First-principles data

compound & symmetry & system & method & remark & result \\
\hline
Ag2GeTe3 & Cmc21, orthorhombic & - & r2SCAN+D3(BJ)-ATM & - & electron effective mass m* 0.06 m0 \\
Hf4ZrSTe9 & - & neutral vacant Hf site (site 2 of 4) in a sheet, relative to the pure elements, supercell of 30 atoms & GAM & doubtful: it includes the strain energy of another functional's geometry & E_f 2.30 eV \\